Relaxed structures from a DFT study of Al at the coincidence interface of Ir(111) with two sheets of graphene

They can include metastable forms and reference structures, such as a clean host or a free molecule. Learned potentials proposed many of the starting structures, and made any amorphous part.

A periodic cell (AlIr107), relaxed in r2SCAN+rVV10:
108
Lattice="11.4992 0 0 0 11.4992 0 0 0 11.4992" pbc="T T T"
Ir 3.843 0 0.001
Al 7.666 0 0
Ir 11.488 -0.001 -0.001
Ir 1.916 1.916 0
Ir 5.756 1.91 0
Ir 9.576 1.91 0
Ir 0.007 3.841 0
Ir 3.825 3.841 -0.001
Ir 7.666 3.821 0.001
Ir 1.916 5.749 0
Ir 5.75 5.75 0
Ir 9.581 5.749 0.001
Ir 0.007 7.657 0.001
Ir 3.825 7.658 0
Ir 7.666 7.678 -0.001
Ir 1.916 9.582 0
Ir 5.755 9.589 0
Ir 9.576 9.589 0.001
Ir 1.916 0 1.915
Ir 5.755 0 1.912
Ir 9.577 -0.001 1.911
Ir 3.835 1.917 1.917
Ir 7.665 1.91 1.911
Ir 11.496 1.916 1.917
Ir 1.916 3.832 1.92
Ir 5.748 3.83 1.917
Ir 9.582 3.829 1.917
Ir -0.001 5.75 1.92
Ir 3.833 5.75 1.92
Ir 7.666 5.75 1.916
Ir 1.916 7.666 1.92
Ir 5.749 7.669 1.917
Ir 9.583 7.668 1.917
Ir 3.835 9.582 1.917
Ir 7.666 9.589 1.91
Ir 11.496 9.583 1.917
Ir 0.007 0 3.841
Ir 3.825 0 3.841
Ir 7.665 0 3.823
Ir 1.916 1.92 3.833
Ir 5.748 1.917 3.831
Ir 9.582 1.916 3.831
Ir 3.834 3.832 3.832
Ir 7.666 3.841 3.842
Ir 11.497 3.831 3.832
Ir 1.915 5.749 3.835
Ir 5.745 5.749 3.833
Ir 9.586 5.749 3.833
Ir 3.834 7.667 3.832
Ir 7.666 7.657 3.841
Ir 11.497 7.668 3.832
Ir 1.916 9.579 3.833
Ir 5.749 9.582 3.831
Ir 9.582 9.583 3.831
Ir 1.916 0 5.75
Ir 5.75 0 5.75
Ir 9.581 0 5.75
Ir -0.001 1.919 5.75
Ir 3.833 1.919 5.75
Ir 1.916 3.833 5.75
Ir 5.746 3.833 5.75
Ir 9.586 3.833 5.75
Ir 0.001 5.749 5.749
Ir 7.666 5.749 5.75
Ir 1.916 7.665 5.75
Ir 5.745 7.666 5.75
Ir 9.586 7.666 5.75
Ir -0.001 9.579 5.75
Ir 3.833 9.579 5.749
Ir 7.665 9.583 5.75
Ir 7.666 1.916 5.75
Ir 3.831 5.75 5.75
Ir 0.007 0 7.658
Ir 3.825 0 7.658
Ir 7.666 0 7.676
Ir 1.916 1.92 7.666
Ir 5.749 1.916 7.669
Ir 9.582 1.916 7.669
Ir 3.834 3.831 7.668
Ir 7.665 3.841 7.658
Ir 11.497 3.832 7.668
Ir 1.917 5.75 7.665
Ir 5.746 5.75 7.666
Ir 9.586 5.749 7.667
Ir 3.834 7.668 7.668
Ir 7.666 7.657 7.658
Ir 11.497 7.667 7.667
Ir 1.916 9.579 7.667
Ir 5.749 9.583 7.669
Ir 9.583 9.581 7.668
Ir 1.916 0 9.584
Ir 5.754 0 9.588
Ir 9.577 -0.001 9.588
Ir 3.835 1.916 9.583
Ir 7.666 1.91 9.589
Ir 11.496 1.917 9.582
Ir 1.916 3.832 9.579
Ir 5.748 3.831 9.582
Ir 9.582 3.83 9.582
Ir -0.001 5.749 9.579
Ir 3.833 5.749 9.579
Ir 7.665 5.749 9.584
Ir 1.916 7.666 9.579
Ir 5.75 7.67 9.583
Ir 9.583 7.668 9.583
Ir 3.835 9.582 9.582
Ir 7.666 9.589 9.589
Ir 11.496 9.582 9.583

A periodic cell (AlIr108), relaxed in r2SCAN+rVV10:
109
Lattice="11.4992 0 0 0 11.4992 0 0 0 11.4992" pbc="T T T"
Al 0.003 1.907 0.012
Ir 2.244 1.908 0.011
Ir 5.756 1.909 0.01
Ir 9.263 1.91 0.009
Ir 3.873 3.873 0.01
Ir 7.638 3.874 0.01
Ir 0.006 4.148 0.01
Ir 5.756 5.749 0.009
Ir 1.97 5.776 0.01
Ir 9.541 5.776 0.01
Ir 0.006 7.659 0.01
Ir 3.846 7.658 0.009
Ir 7.665 7.659 0.011
Ir 1.971 9.54 0.01
Ir 9.541 9.541 0.01
Ir 5.755 9.568 0.01
Ir 0.007 11.166 0.009
Ir 3.872 11.444 0.01
Ir 7.638 11.443 0.01
Ir 9.596 0 1.92
Ir 1.917 3.82 1.921
Ir 5.756 3.834 1.936
Ir 9.595 3.819 1.921
Ir 3.848 5.75 1.931
Ir 7.663 5.75 1.931
Ir 1.931 7.659 1.936
Ir 5.755 7.658 1.925
Ir 9.581 7.659 1.935
Ir 3.848 9.566 1.931
Ir 7.664 9.567 1.931
Ir 1.915 11.497 1.921
Ir 5.756 11.483 1.936
Ir 3.874 1.909 1.973
Ir 7.638 1.909 1.974
Ir 0.006 5.775 1.974
Ir 0.005 9.541 1.974
Ir 0.008 1.909 2.251
Ir 5.756 5.744 3.844
Ir 3.841 7.658 3.845
Ir 7.67 7.659 3.845
Ir 5.756 9.573 3.844
Ir 1.971 1.908 3.878
Ir 5.756 1.909 3.851
Ir 9.542 1.909 3.877
Ir 3.848 3.83 3.852
Ir 7.663 3.831 3.852
Ir 0.006 3.874 3.877
Ir 1.928 5.75 3.851
Ir 9.583 5.751 3.853
Ir 0.005 7.658 3.85
Ir 1.927 9.566 3.852
Ir 9.585 9.566 3.852
Ir 0.006 11.444 3.877
Ir 3.847 11.487 3.852
Ir 7.664 11.486 3.852
Ir 0.006 1.909 5.759
Ir 3.846 1.91 5.76
Ir 7.665 1.908 5.759
Ir 1.932 3.834 5.76
Ir 5.756 3.825 5.76
Ir 9.58 3.834 5.759
Ir 0.007 5.749 5.759
Ir 3.841 5.744 5.76
Ir 7.67 5.743 5.76
Ir 1.921 7.657 5.759
Ir 5.756 7.659 5.759
Ir 9.59 7.66 5.76
Ir 0.006 9.568 5.76
Ir 3.841 9.573 5.759
Ir 7.671 9.573 5.759
Ir 1.931 11.483 5.76
Ir 5.756 11.492 5.759
Ir 9.579 11.483 5.759
Ir 1.97 1.909 7.643
Ir 9.542 1.91 7.641
Ir 0.006 3.872 7.642
Ir 0.006 11.444 7.642
Ir 5.755 1.909 7.668
Ir 3.848 3.831 7.667
Ir 7.664 3.83 7.667
Ir 5.755 5.744 7.675
Ir 1.927 5.751 7.667
Ir 9.584 5.751 7.666
Ir 0.007 7.659 7.669
Ir 3.842 7.658 7.673
Ir 7.671 7.659 7.674
Ir 1.929 9.566 7.666
Ir 5.756 9.573 7.675
Ir 9.584 9.567 7.667
Ir 3.848 11.486 7.667
Ir 7.663 11.487 7.667
Ir 0.005 1.909 9.271
Ir 3.873 1.908 9.546
Ir 7.637 1.909 9.544
Ir 0.007 5.776 9.546
Ir 0.006 9.542 9.544
Ir 1.917 3.819 9.598
Ir 5.755 3.834 9.583
Ir 9.596 3.82 9.598
Ir 3.848 5.751 9.588
Ir 7.664 5.751 9.588
Ir 1.931 7.658 9.583
Ir 5.756 7.659 9.594
Ir 9.58 7.658 9.583
Ir 3.848 9.567 9.588
Ir 7.663 9.567 9.588
Ir 1.917 11.497 9.598
Ir 5.755 11.483 9.583
Ir 9.595 11.497 9.599

A periodic cell (AlC64Ir77), relaxed in r2SCAN+rVV10 with the first 45 atoms held:
142
Lattice="9.4881 2.3477 0 -6.7772 7.0431 0 0 0 21.2201" pbc="T T T"
C 3.05 2.923 15.639
C 5.421 3.511 15.639
C 4.066 3.901 15.63
C 3.727 5.27 15.639
C 1.017 0.967 15.684
C 3.389 1.554 15.655
C 5.76 2.142 15.655
C 0.678 2.336 15.676
C -0.678 2.728 15.681
C 8.132 2.728 15.684
C 1.695 3.314 15.655
C -1.017 4.097 15.677
C 7.792 4.097 15.676
C -2.373 4.488 15.678
C 6.437 4.489 15.655
C 1.356 4.683 15.658
C 0 5.075 15.678
C 2.372 5.661 15.655
C -2.712 5.858 15.677
C 6.098 5.858 15.658
C -4.067 6.249 15.681
C 4.743 6.248 15.655
C -0.339 6.445 15.677
C -1.695 6.837 15.678
C 2.033 7.031 15.676
C 0.677 7.423 15.681
C -4.405 7.619 15.676
C 4.404 7.618 15.676
C 3.049 8.009 15.684
C -2.033 8.207 15.658
C 0.338 8.793 15.676
C 2.71 9.379 15.696
Ir -1.356 2.334 19.129
Ir 1.353 2.339 19.13
Ir 4.063 2.337 19.133
Ir 6.775 2.333 19.13
Ir -2.71 4.682 19.129
Ir 0 4.686 19.129
Ir 2.712 4.686 19.133
Ir 5.422 4.681 19.133
Ir -4.069 7.033 19.129
Ir -1.358 7.031 19.129
Ir 1.357 7.033 19.129
Ir 4.069 7.032 19.13
Ir 2.71 9.379 19.128
Ir -0.003 1.554 0.077
Ir 2.706 1.552 0.086
Ir 5.422 1.553 0.077
Ir -1.358 3.902 0.079
Ir 1.353 3.906 0.086
Ir 4.069 3.901 0.087
Ir 6.779 3.901 0.078
Ir -5.425 6.249 0.078
Ir -2.712 6.249 0.079
Ir -0.002 6.253 0.077
Ir 2.71 6.253 0.077
Ir 5.421 6.252 0.08
Ir 1.355 8.598 0.086
Ir 1.359 0.774 2.277
Ir -2.711 3.119 2.281
Ir -0.003 3.116 2.281
Ir 2.71 3.12 2.279
Ir 5.417 3.123 2.276
Ir 8.132 3.117 2.284
Ir -4.069 5.468 2.282
Ir -1.355 5.469 2.281
Ir 1.355 5.462 2.276
Ir 4.064 5.471 2.28
Ir -2.707 7.815 2.281
Ir 0.002 7.817 2.284
Ir 2.707 7.817 2.284
Ir -1.355 2.325 4.511
Ir 1.355 2.338 4.507
Ir 4.064 2.335 4.506
Ir 6.78 2.336 4.512
Ir -2.712 4.684 4.511
Ir -0.001 4.682 4.509
Ir 2.712 4.683 4.506
Ir 5.42 4.684 4.508
Ir -4.065 7.032 4.509
Ir -1.347 7.038 4.511
Ir 1.354 7.034 4.511
Ir 4.055 7.036 4.511
Ir 2.708 9.377 4.512
Ir 0.007 1.538 6.708
Ir 2.698 1.551 6.7
Ir 5.431 1.568 6.709
Ir -1.361 3.886 6.708
Ir 1.361 3.913 6.7
Ir 4.074 3.891 6.699
Ir 6.79 3.898 6.711
Ir -5.433 6.237 6.711
Ir 2.693 6.248 6.708
Ir -2.695 6.252 6.708
Ir -0.003 6.263 6.711
Ir 5.41 6.259 6.707
Al 1.354 8.596 6.731
Ir 1.345 0.758 8.871
Ir -2.723 3.128 8.874
Ir 0.008 3.122 8.866
Ir 2.712 3.118 8.864
Ir 5.436 3.118 8.875
Ir 8.139 3.096 8.857
Ir -4.057 5.471 8.871
Ir -1.357 5.454 8.875
Ir 1.349 5.483 8.875
Ir 4.062 5.46 8.868
Ir -2.718 7.816 8.868
Ir 0.016 7.835 8.86
Ir 2.681 7.823 8.857
C 2.391 0.607 12.342
C 4.764 1.193 12.317
C -1.674 1.779 12.345
C 7.137 1.78 12.346
C 2.052 1.976 12.337
C 0.697 2.366 12.345
C 4.425 2.562 12.313
C 3.069 2.954 12.313
C -2.013 3.149 12.323
C 6.798 3.149 12.339
C -3.369 3.541 12.314
C 5.442 3.54 12.314
C 0.358 3.736 12.325
C -0.997 4.127 12.321
C 2.731 4.324 12.312
C 1.376 4.715 12.318
C -3.708 4.911 12.318
C 5.103 4.91 12.31
C -5.063 5.303 12.337
C 3.748 5.302 12.308
C -1.335 5.497 12.31
C -2.692 5.889 12.318
C 1.037 6.085 12.324
C -0.318 6.476 12.323
C 3.409 6.673 12.331
C 2.054 7.063 12.342
C -3.03 7.259 12.321
C -0.657 7.845 12.326
C 0.02 0.019 12.369
C -0.319 1.388 12.361
C -5.402 6.672 12.356
C 1.715 8.432 12.36

A periodic cell (AlC64Ir77), relaxed in r2SCAN+rVV10 with the first 45 atoms held:
142
Lattice="9.4881 2.3477 0 -6.7772 7.0431 0 0 0 21.2201" pbc="T T T"
C 3.05 2.923 15.639
C 5.421 3.511 15.639
C 4.066 3.901 15.63
C 3.727 5.27 15.639
C 1.017 0.967 15.684
C 3.389 1.554 15.655
C 5.76 2.142 15.655
C 0.678 2.336 15.676
C -0.678 2.728 15.681
C 8.132 2.728 15.684
C 1.695 3.314 15.655
C -1.017 4.097 15.677
C 7.792 4.097 15.676
C -2.373 4.488 15.678
C 6.437 4.489 15.655
C 1.356 4.683 15.658
C 0 5.075 15.678
C 2.372 5.661 15.655
C -2.712 5.858 15.677
C 6.098 5.858 15.658
C -4.067 6.249 15.681
C 4.743 6.248 15.655
C -0.339 6.445 15.677
C -1.695 6.837 15.678
C 2.033 7.031 15.676
C 0.677 7.423 15.681
C -4.405 7.619 15.676
C 4.404 7.618 15.676
C 3.049 8.009 15.684
C -2.033 8.207 15.658
C 0.338 8.793 15.676
C 2.71 9.379 15.696
Ir -1.356 2.334 19.129
Ir 1.353 2.339 19.13
Ir 4.063 2.337 19.133
Ir 6.775 2.333 19.13
Ir -2.71 4.682 19.129
Ir 0 4.686 19.129
Ir 2.712 4.686 19.133
Ir 5.422 4.681 19.133
Ir -4.069 7.033 19.129
Ir -1.358 7.031 19.129
Ir 1.357 7.033 19.129
Ir 4.069 7.032 19.13
Ir 2.71 9.379 19.128
Ir 0 1.553 0.077
Ir 2.709 1.555 0.085
Ir 5.419 1.552 0.077
Ir -1.353 3.901 0.085
Ir 1.356 3.902 0.077
Ir 4.064 3.902 0.078
Ir 6.774 3.899 0.086
Ir -5.424 6.253 0.078
Ir -2.712 6.252 0.075
Ir -0.001 6.252 0.079
Ir 2.708 6.251 0.08
Ir 5.42 6.254 0.086
Ir 1.355 8.597 0.081
Ir 1.358 0.774 2.284
Ir -2.712 3.12 2.279
Ir -0.005 3.123 2.276
Ir 2.71 3.116 2.283
Ir 5.425 3.122 2.276
Ir 8.136 3.119 2.281
Ir -4.067 5.462 2.276
Ir -1.358 5.471 2.28
Ir 1.355 5.466 2.281
Ir 4.063 5.464 2.28
Ir -2.715 7.817 2.283
Ir -0.003 7.815 2.282
Ir 2.711 7.816 2.282
Ir -1.358 2.335 4.507
Ir 1.358 2.336 4.511
Ir 4.063 2.333 4.511
Ir 6.778 2.336 4.509
Ir -2.71 4.683 4.507
Ir -0.002 4.684 4.509
Ir 2.711 4.672 4.51
Ir 5.42 4.685 4.506
Ir -6.769 7.038 4.512
Ir -4.069 7.034 4.511
Ir -1.367 7.036 4.511
Ir 1.354 7.031 4.511
Ir 4.065 7.03 4.509
Ir 5.409 1.543 6.711
Ir 0.011 1.568 6.708
Al 2.711 1.553 6.732
Ir -1.348 3.891 6.701
Ir 1.37 3.896 6.711
Ir 4.072 3.884 6.708
Ir 6.763 3.899 6.699
Ir -2.73 6.249 6.709
Ir 2.705 6.232 6.707
Ir -5.425 6.262 6.71
Ir -0.012 6.26 6.709
Ir 5.426 6.259 6.7
Ir 1.37 8.6 6.707
Ir 1.375 0.788 8.858
Ir -2.711 3.121 8.864
Ir 0.017 3.114 8.873
Ir 2.717 3.093 8.862
Ir 5.411 3.111 8.874
Ir 8.127 3.125 8.863
Ir -4.074 5.479 8.874
Ir -1.358 5.46 8.868
Ir 1.341 5.475 8.873
Ir 4.068 5.47 8.868
Ir -2.736 7.819 8.861
Ir 0.009 7.825 8.872
Ir 2.706 7.801 8.869
C 2.388 0.603 12.345
C 4.761 1.19 12.32
C -1.678 1.775 12.344
C 7.134 1.776 12.343
C 2.049 1.972 12.337
C 0.694 2.363 12.343
C 4.422 2.559 12.315
C 3.066 2.95 12.313
C -2.016 3.145 12.326
C 6.795 3.145 12.338
C -3.372 3.537 12.319
C 5.439 3.537 12.314
C 0.355 3.732 12.323
C -1 4.123 12.322
C 2.728 4.32 12.31
C 1.372 4.711 12.313
C -3.711 4.908 12.325
C 5.101 4.907 12.313
C -5.066 5.299 12.343
C 3.745 5.299 12.309
C -1.338 5.494 12.311
C -2.695 5.886 12.323
C 1.034 6.081 12.32
C -0.321 6.472 12.319
C 3.406 6.669 12.333
C 2.051 7.06 12.341
C -3.033 7.255 12.327
C -0.66 7.841 12.323
C 0.017 0.016 12.367
C -0.322 1.385 12.359
C -5.405 6.668 12.359
C 1.712 8.429 12.357

A periodic cell (AlC64Ir77), relaxed in r2SCAN+rVV10 with the first 45 atoms held:
142
Lattice="9.4881 2.3477 0 -6.7772 7.0431 0 0 0 21.2201" pbc="T T T"
C 3.05 2.923 15.639
C 5.421 3.511 15.639
C 4.066 3.901 15.63
C 3.727 5.27 15.639
C 1.017 0.967 15.684
C 3.389 1.554 15.655
C 5.76 2.142 15.655
C 0.678 2.336 15.676
C -0.678 2.728 15.681
C 8.132 2.728 15.684
C 1.695 3.314 15.655
C -1.017 4.097 15.677
C 7.792 4.097 15.676
C -2.373 4.488 15.678
C 6.437 4.489 15.655
C 1.356 4.683 15.658
C 0 5.075 15.678
C 2.372 5.661 15.655
C -2.712 5.858 15.677
C 6.098 5.858 15.658
C -4.067 6.249 15.681
C 4.743 6.248 15.655
C -0.339 6.445 15.677
C -1.695 6.837 15.678
C 2.033 7.031 15.676
C 0.677 7.423 15.681
C -4.405 7.619 15.676
C 4.404 7.618 15.676
C 3.049 8.009 15.684
C -2.033 8.207 15.658
C 0.338 8.793 15.676
C 2.71 9.379 15.696
Ir -1.356 2.334 19.129
Ir 1.353 2.339 19.13
Ir 4.063 2.337 19.133
Ir 6.775 2.333 19.13
Ir -2.71 4.682 19.129
Ir 0 4.686 19.129
Ir 2.712 4.686 19.133
Ir 5.422 4.681 19.133
Ir -4.069 7.033 19.129
Ir -1.358 7.031 19.129
Ir 1.357 7.033 19.129
Ir 4.069 7.032 19.13
Ir 2.71 9.379 19.128
Ir -0.002 1.556 0.078
Ir 2.709 1.556 0.077
Ir 5.421 1.555 0.08
Ir -1.355 3.901 0.076
Ir 1.354 3.903 0.085
Ir 4.063 3.901 0.078
Ir 6.778 3.901 0.08
Ir -2.709 6.249 0.085
Ir 5.418 6.247 0.086
Ir -5.424 6.254 0.087
Ir 0.001 6.25 0.076
Ir 2.708 6.251 0.077
Ir 1.353 8.597 0.081
Ir 1.355 0.766 2.276
Ir -2.708 3.119 2.28
Ir 0.002 3.121 2.283
Ir 2.707 3.121 2.283
Ir 5.419 3.12 2.281
Ir 8.133 3.121 2.282
Ir -4.067 5.467 2.28
Ir -1.361 5.47 2.275
Ir 1.354 5.464 2.283
Ir 4.07 5.469 2.276
Ir -2.713 7.818 2.28
Ir -0.001 7.813 2.282
Ir 2.708 7.811 2.282
Ir -1.347 2.342 4.511
Ir 1.353 2.338 4.511
Ir 4.055 2.34 4.51
Ir 6.776 2.335 4.511
Ir -2.713 4.682 4.507
Ir 0.003 4.683 4.511
Ir 2.708 4.681 4.51
Ir 5.423 4.684 4.508
Ir -4.065 7.03 4.507
Ir -1.358 7.031 4.509
Ir 1.355 7.019 4.511
Ir 4.065 7.033 4.507
Ir 2.709 9.377 4.51
Ir -0.003 1.569 6.71
Ir 2.693 1.554 6.707
Ir 5.409 1.565 6.708
Ir -1.345 3.915 6.709
Al 1.355 3.9 6.733
Ir 4.054 3.889 6.71
Ir 6.792 3.905 6.707
Ir -2.703 6.237 6.701
Ir 0.013 6.244 6.712
Ir 2.717 6.23 6.709
Ir 5.407 6.244 6.7
Ir -5.417 6.258 6.7
Ir 1.349 8.58 6.707
Ir 1.351 0.783 8.87
Ir -2.717 3.123 8.867
Ir 0.02 3.136 8.861
Ir 2.688 3.123 8.861
Ir 5.433 3.128 8.873
Ir 8.132 3.107 8.869
Ir 1.359 5.442 8.862
Ir -4.07 5.464 8.863
Ir -1.342 5.462 8.877
Ir 4.053 5.455 8.875
Ir -2.714 7.805 8.867
Ir -0.015 7.824 8.873
Ir 2.711 7.817 8.863
C 2.412 0.615 12.344
C 4.785 1.201 12.315
C -1.653 1.787 12.34
C 7.158 1.788 12.342
C 2.073 1.984 12.339
C 0.718 2.374 12.347
C 4.446 2.57 12.31
C 3.09 2.962 12.314
C -1.992 3.157 12.322
C 6.819 3.156 12.333
C -3.348 3.549 12.314
C 5.463 3.548 12.309
C 0.379 3.744 12.328
C -0.976 4.135 12.323
C 2.752 4.332 12.315
C 1.397 4.723 12.321
C -3.686 4.919 12.322
C 5.125 4.918 12.31
C -5.042 5.311 12.341
C 3.769 5.31 12.311
C -1.314 5.505 12.312
C -2.67 5.897 12.322
C 1.059 6.093 12.326
C -0.297 6.483 12.322
C 3.431 6.68 12.334
C 2.075 7.071 12.341
C -3.009 7.266 12.323
C -0.635 7.853 12.322
C 0.041 0.027 12.369
C -0.298 1.396 12.359
C -5.381 6.68 12.359
C 1.737 8.44 12.357

A periodic cell (AlC64Ir77), relaxed in r2SCAN+rVV10 with the first 45 atoms held:
142
Lattice="9.4881 2.3477 0 -6.7772 7.0431 0 0 0 21.2201" pbc="T T T"
C 3.05 2.923 15.639
C 5.421 3.511 15.639
C 4.066 3.901 15.63
C 3.727 5.27 15.639
C 1.017 0.967 15.684
C 3.389 1.554 15.655
C 5.76 2.142 15.655
C 0.678 2.336 15.676
C -0.678 2.728 15.681
C 8.132 2.728 15.684
C 1.695 3.314 15.655
C -1.017 4.097 15.677
C 7.792 4.097 15.676
C -2.373 4.488 15.678
C 6.437 4.489 15.655
C 1.356 4.683 15.658
C 0 5.075 15.678
C 2.372 5.661 15.655
C -2.712 5.858 15.677
C 6.098 5.858 15.658
C -4.067 6.249 15.681
C 4.743 6.248 15.655
C -0.339 6.445 15.677
C -1.695 6.837 15.678
C 2.033 7.031 15.676
C 0.677 7.423 15.681
C -4.405 7.619 15.676
C 4.404 7.618 15.676
C 3.049 8.009 15.684
C -2.033 8.207 15.658
C 0.338 8.793 15.676
C 2.71 9.379 15.696
Ir -1.356 2.334 19.129
Ir 1.353 2.339 19.13
Ir 4.063 2.337 19.133
Ir 6.775 2.333 19.13
Ir -2.71 4.682 19.129
Ir 0 4.686 19.129
Ir 2.712 4.686 19.133
Ir 5.422 4.681 19.133
Ir -4.069 7.033 19.129
Ir -1.358 7.031 19.129
Ir 1.357 7.033 19.129
Ir 4.069 7.032 19.13
Ir 2.71 9.379 19.128
Ir 0 1.553 0.08
Ir 2.708 1.556 0.078
Ir 5.421 1.555 0.076
Ir -1.359 3.899 0.085
Ir 1.355 3.901 0.076
Ir 4.065 3.902 0.086
Ir 6.776 3.9 0.078
Ir -5.425 6.25 0.08
Ir 0.003 6.249 0.085
Ir 5.42 6.25 0.076
Ir -2.713 6.253 0.085
Ir 2.712 6.251 0.078
Ir 1.355 8.599 0.08
Ir 1.357 0.773 2.282
Ir -2.707 3.122 2.276
Ir 0.004 3.119 2.281
Ir 2.713 3.121 2.283
Ir 5.418 3.121 2.283
Ir 8.131 3.119 2.282
Ir -4.069 5.463 2.281
Ir -1.356 5.467 2.279
Ir 1.351 5.47 2.275
Ir 4.066 5.464 2.282
Ir -2.711 7.809 2.276
Ir -0.002 7.818 2.281
Ir 2.711 7.813 2.282
Ir -1.354 2.335 4.509
Ir 1.365 2.342 4.511
Ir 4.065 2.338 4.51
Ir 6.766 2.34 4.511
Ir -2.712 4.684 4.507
Ir -0.002 4.681 4.507
Ir 2.715 4.683 4.51
Ir 5.419 4.68 4.51
Ir -4.067 7.029 4.509
Ir -1.354 7.029 4.507
Ir 1.354 7.031 4.509
Ir 4.067 7.019 4.511
Ir 2.711 9.378 4.511
Ir 0.017 1.556 6.707
Ir 2.709 1.568 6.71
Ir 5.403 1.554 6.708
Ir -1.368 3.897 6.7
Ir 1.368 3.914 6.708
Al 4.067 3.9 6.733
Ir 6.765 3.889 6.71
Ir -5.427 6.231 6.707
Ir 0.008 6.237 6.7
Ir 2.726 6.242 6.71
Ir 5.428 6.229 6.708
Ir -2.706 6.259 6.701
Ir 1.344 8.607 6.707
Ir 1.355 0.754 8.869
Ir -2.721 3.108 8.874
Ir -0.003 3.121 8.865
Ir 2.73 3.134 8.862
Ir 5.398 3.126 8.862
Ir 8.145 3.127 8.868
Ir 4.071 5.442 8.863
Ir -4.063 5.466 8.866
Ir -1.356 5.466 8.865
Ir 1.369 5.462 8.874
Ir -2.716 7.826 8.874
Ir -0.004 7.809 8.866
Ir 2.695 7.821 8.87
C 2.417 0.611 12.341
C 4.791 1.197 12.318
C -1.648 1.783 12.345
C 7.164 1.784 12.341
C 2.079 1.98 12.336
C 0.723 2.37 12.343
C 4.452 2.567 12.315
C 3.095 2.958 12.315
C -1.986 3.153 12.327
C 6.825 3.153 12.337
C -3.342 3.545 12.318
C 5.469 3.544 12.316
C 0.385 3.74 12.325
C -0.971 4.131 12.323
C 2.757 4.328 12.314
C 1.402 4.719 12.317
C -3.681 4.915 12.321
C 5.13 4.915 12.315
C -5.037 5.307 12.338
C 3.774 5.306 12.313
C -1.309 5.502 12.312
C -2.665 5.893 12.321
C 1.064 6.089 12.323
C -0.292 6.48 12.321
C 3.436 6.676 12.332
C 2.081 7.067 12.339
C -3.004 7.263 12.323
C -0.63 7.849 12.322
C 0.047 0.024 12.367
C -0.293 1.392 12.359
C -5.375 6.676 12.355
C 1.742 8.436 12.356

A periodic cell (AlC64Ir77), relaxed in r2SCAN+rVV10 with the first 45 atoms held:
142
Lattice="9.4881 2.3477 0 -6.7772 7.0431 0 0 0 21.2201" pbc="T T T"
C 3.05 2.923 15.639
C 5.421 3.511 15.639
C 4.066 3.901 15.63
C 3.727 5.27 15.639
C 1.017 0.967 15.684
C 3.389 1.554 15.655
C 5.76 2.142 15.655
C 0.678 2.336 15.676
C -0.678 2.728 15.681
C 8.132 2.728 15.684
C 1.695 3.314 15.655
C -1.017 4.097 15.677
C 7.792 4.097 15.676
C -2.373 4.488 15.678
C 6.437 4.489 15.655
C 1.356 4.683 15.658
C 0 5.075 15.678
C 2.372 5.661 15.655
C -2.712 5.858 15.677
C 6.098 5.858 15.658
C -4.067 6.249 15.681
C 4.743 6.248 15.655
C -0.339 6.445 15.677
C -1.695 6.837 15.678
C 2.033 7.031 15.676
C 0.677 7.423 15.681
C -4.405 7.619 15.676
C 4.404 7.618 15.676
C 3.049 8.009 15.684
C -2.033 8.207 15.658
C 0.338 8.793 15.676
C 2.71 9.379 15.696
Ir -1.356 2.334 19.129
Ir 1.353 2.339 19.13
Ir 4.063 2.337 19.133
Ir 6.775 2.333 19.13
Ir -2.71 4.682 19.129
Ir 0 4.686 19.129
Ir 2.712 4.686 19.133
Ir 5.422 4.681 19.133
Ir -4.069 7.033 19.129
Ir -1.358 7.031 19.129
Ir 1.357 7.033 19.129
Ir 4.069 7.032 19.13
Ir 2.71 9.379 19.128
Ir 0 1.553 0.085
Ir 2.708 1.552 0.077
Ir 5.42 1.554 0.079
Ir -1.356 3.902 0.078
Ir 1.353 3.903 0.079
Ir 4.065 3.902 0.079
Ir 6.778 3.902 0.077
Ir -5.426 6.25 0.085
Ir -2.713 6.25 0.078
Ir -0.001 6.251 0.078
Ir 2.708 6.252 0.077
Ir 5.421 6.25 0.079
Ir 1.355 8.6 0.085
Ir 1.361 0.768 2.286
Ir -2.712 3.121 2.278
Ir 0 3.121 2.279
Ir 2.71 3.12 2.277
Ir 5.421 3.119 2.277
Ir 8.132 3.127 2.286
Ir -4.066 5.465 2.278
Ir -1.356 5.467 2.285
Ir 1.353 5.466 2.279
Ir 4.066 5.467 2.277
Ir -2.71 7.815 2.278
Ir -0.003 7.815 2.279
Ir 2.704 7.811 2.286
Ir -1.357 2.325 4.492
Ir 1.351 2.341 4.506
Ir 4.064 2.334 4.506
Ir 6.773 2.33 4.507
Ir -2.711 4.684 4.509
Ir -0.002 4.683 4.509
Ir 2.709 4.684 4.506
Ir 5.423 4.683 4.506
Ir -4.077 7.037 4.492
Ir -1.356 7.03 4.51
Ir 1.364 7.036 4.492
Ir 4.072 7.031 4.506
Ir 2.71 9.379 4.512
Ir 2.709 1.548 6.695
Ir 5.42 1.538 6.717
Ir 0 1.552 6.704
Ir -1.357 3.913 6.718
Ir 1.343 3.908 6.716
Ir 4.066 3.9 6.707
Ir 6.781 3.901 6.696
Ir -5.423 6.247 6.704
Ir -2.7 6.242 6.718
Ir -0.011 6.24 6.718
Ir 2.708 6.252 6.695
Ir 5.434 6.255 6.716
Ir 1.355 8.596 6.704
Ir 1.375 0.771 8.871
Ir -2.735 3.107 8.873
Ir 0.02 3.098 8.877
Ir 2.701 3.108 8.883
Ir 5.434 3.115 8.884
Ir 8.121 3.137 8.872
Ir -4.096 5.457 8.878
Ir 1.378 5.451 8.874
Ir 4.061 5.481 8.883
Ir -2.71 7.84 8.874
Ir 0.005 7.841 8.877
Ir 2.699 7.793 8.872
Al -1.356 5.466 8.961
C 4.771 1.191 12.34
C 4.432 2.56 12.331
C 3.076 2.952 12.33
C -2.007 3.146 12.349
C -3.362 3.538 12.34
C 5.449 3.538 12.331
C 0.365 3.734 12.349
C 2.738 4.322 12.331
C 1.382 4.712 12.34
C -3.701 4.909 12.346
C 5.11 4.908 12.331
C 3.754 5.3 12.329
C -1.329 5.495 12.345
C -2.685 5.887 12.349
C 1.044 6.082 12.347
C -0.311 6.474 12.35
C -3.024 7.257 12.346
C -0.65 7.843 12.347
C 0.027 0.017 12.383
C 2.397 0.605 12.36
C -0.312 1.386 12.376
C -1.668 1.776 12.363
C 7.144 1.778 12.362
C 2.059 1.973 12.353
C 0.703 2.364 12.362
C 6.805 3.147 12.354
C -0.99 4.124 12.351
C -5.057 5.301 12.359
C -5.396 6.67 12.373
C 3.416 6.67 12.351
C 2.061 7.061 12.36
C 1.722 8.43 12.374
